Calculated properties

compound & symmetry & system & theory & calculated band gap E$_g$ [eV] \\
\hline
trigonal ordered Hf$_{0.5}$Zr$_{0.5}$Sb$_{0.5}$As$_{0.5}$(11$\bar{2}$0) surface & No. 164 & 9.7 Å film & vdW-DF3-opt1 & 0.00 \\